DFT results

Crystal; Functional; Remark; Distance to the closest Ir atom at the energetically most favorable site [angstrom]; Adatom z coordinate at its ground-state site, with the clean surface's topmost atom at z = 0 [angstrom]; q_Bader at the most stable adsorption site [e]; abs(μ_spin) on the adatom (Hirshfeld, lowest site) [μ_B]
Mo/Ir(111) (single Mo adatom, 0.25 ML I); r2SCAN+rVV10; "the adatom is metastable, as it's lower once it enters or rearranges the surface; the slab's magnetism may be an artefact; the added element's arrangement is assumed"; 2.31; -0.35; 1.05; 0.00